Calculated properties

r2SCAN+U shifted to the HSE06 gap predicts that tetragonal UGeMoO6 (P42nm) has a theoretical onset above band gap of 0.49 eV, an onset of direct absorption at 10 per μm of 2.79 eV, a direct absorption at 589 nm of 0.00 per μm and an efficiency of an ideal solar cell 0.5 μm thick by direct absorption of 11.2 %.
r2SCAN shifted to the HSE06 gap + spin-orbit coupling predicts that tetragonal Tl2TeAt4 (I4/mmm) has a theoretical onset above band gap of 0.24 eV, an onset of direct absorption at 10 per μm of 1.80 eV, a direct absorption at 589 nm of 32 per μm and an efficiency of an ideal solar cell 0.5 μm thick by direct absorption of 27.8 %.
r2SCAN shifted to the HSE06 gap gives orthorhombic Sb2O5 (Pbam) a theoretical onset above band gap of 0.81 eV, an onset of direct absorption at 10 per μm of 3.99 eV, a direct absorption at 589 nm of 2.5 per μm and an efficiency of an ideal solar cell 0.5 μm thick by direct absorption of 11.7 %.
r2SCAN+U shifted to the HSE06 gap gives Ti2O3 (Immm) a theoretical onset above band gap of 0.42 eV, an onset of direct absorption at 10 per μm of 4.06 eV, a direct absorption at 589 nm of 2.1 per μm and an efficiency of an ideal solar cell 0.5 μm thick by direct absorption of 18.5 %.